First-principles data

| formula | space group | functional | result |
|---|---|---|---|
| Sr2MgBr6 | No. 148 | HSE06+D3 | calculated minimum direct band gap 5.33 eV; calculated density 4.11 g/cm3; energy relative to competing phases 59 meV/atom |
| Cu4Au2O7 | No. 5 | r2SCANh | calculated minimum direct band gap 2.23 eV; calculated density 7.93 g/cm3 |
| CsKPtTe2 | No. 63 | DFT-HSE06 | calculated minimum direct band gap 0.41 eV |
| K2InH2(BH4) | No. 11 | r2SCANh | calculated minimum direct band gap 1.69 eV; calculated density 2.08 g/cm3; energy relative to competing phases 25 meV/atom |